1. gas-phase electron-impact dissociative ionization SbHBr2 + e⁻ → Br⁺ + SbHBr + 2e⁻: r²SCAN-D4//ωB97X-D3(BJ) (remark: not checked against measurements) Eth (thermochemical, 0 K) 14.57 eV
2. gas-phase dissociative ionization e⁻ + GeMe2(OMe)2 → GeMe2(OMe)⁺ + OCH3 + 2 e⁻: ωB97M-V//ωB97X-D3(BJ) (remark: not checked against measurements) Eth (thermochemical, 0 K) 10.29 eV
3. gas-phase dissociative electron attachment e⁻ + AlMe2(NMe2) → AlMe2⁻ + NMe2: B2GP-PLYP-D3(BJ)//ωB97X-D3(BJ) (remark: not checked against measurements) Eth (thermochemical, 0 K) 3.27 eV
4. gas-phase dissociative ionization e⁻ + MoCl5(SMe) → MoCl5⁺ + SMe + 2 e⁻: PBE0-D3(BJ)//ωB97X-D3(BJ) (remark: not checked against measurements) Eth (thermochemical, 0 K) 10.02 eV
5. gas-phase dissociative ionization e⁻ + SnH3(vinyl) → SnH2(vinyl) + H⁺ + 2 e⁻: B2GP-PLYP-D3(BJ)//ωB97X-D3(BJ) (remark: not checked against measurements) Eth (thermochemical, 0 K) 16.69 eV
6. the gas-phase dissociative electron attachment e⁻ + MoF2Cl4 → MoF2Cl3 + Cl⁻: B2GP-PLYP-D3(BJ)//ωB97X-D3(BJ) (remark: not checked against measurements) Eth (thermochemical, 0 K) -1.79 eV
7. gas-phase ion-pair formation e⁻ + TMCTS → C4H15O4Si4⁺ (SMILES C[Si]1O[SiH](C)O[SiH](C)O[SiH](C)O1) + H⁻ + e⁻, parent molecule: 2,4,6,8-tetramethylcyclotetrasiloxane: ωB97M-V//ωB97X-D3(BJ) (remark: not checked against measurements) Eth (thermochemical, 0 K) 8.96 eV
8. the gas-phase ion-pair formation e⁻ + SiF2(NH2)2 → SiF2(NH2)⁺ + NH2⁻ + e⁻: PBE0-D3(BJ)//ωB97X-D3(BJ) (remark: not checked against measurements) Eth (thermochemical, 0 K) 11.95 eV
9. ion-pair production in the gas phase (e + MoO2 → MoO⁺ + O⁻ + e): ωB97M-V//ωB97X-D3(BJ) (remark: not checked against measurements; a ground state's spin is unsure) Eth (thermochemical, 0 K) 12.32 eV
10. dissociative attachment process e + AlHFCl → F⁻ + AlHCl in the gas phase: r²SCAN-D4//ωB97X-D3(BJ) (remark: not checked against measurements) Eth (thermochemical, 0 K) 3.29 eV
11. the gas-phase dissociative ionization e⁻ + FeI2(CO)3 → FeI(CO)3⁺ + I + 2 e⁻: ωB97M-V//ωB97X-D3(BJ) (remark: not checked against measurements; a ground state's spin is unsure) Eth (thermochemical, 0 K) 9.15 eV
12. dissociative attachment process e + CF2I2 → F⁻ + CFI2 in the gas phase: r²SCAN-D4//ωB97X-D3(BJ) (remark: not checked against measurements) Eth (thermochemical, 0 K) 1.31 eV